Computed values

glassy Al22.8Sc13.4Hf3.1O60.6 / r2SCAN meta-GGA (remark: a learned potential made the glass) / static dielectric constant: 12.3
glassy indium-germanium-tellurium-selenium (18 at.% In, 16 at.% Ge, 11 at.% Te and 55 at.% Se) / r2SCAN meta-GGA (remark: a learned potential made the glass) / static dielectric constant: 14.3
amorphous Si39Y39Ta22 oxynitride with 23% N / r2SCAN meta-GGA (remark: a learned potential made the glass) / formation energy: -2.797 eV/atom
glassy Ta19.3Zr10.8O69.9 / r²SCAN+rVV10 (remark: a learned potential made the glass) / density: 7.010 g/cm³ / Young's modulus: 102 GPa / mean coordination of the cations: 5.99 / mean bond length: 2.024 Å / formation energy: -3.23 eV/atom